First-principles data

Formula	Symmetry	Functional	Elastic shear modulus [GPa]	Modulus of elasticity in tension [GPa]	ν	D_calc [g cm⁻³]	Bulk modulus of elasticity [GPa]	Ranganathan–Ostoja-Starzewski anisotropy index
monoclinic Co(H2PO4)2·2H2O	P21/c, monoclinic	r2SCAN+U+rVV10	26.4	68.0	0.29	2.61	47.8	0.74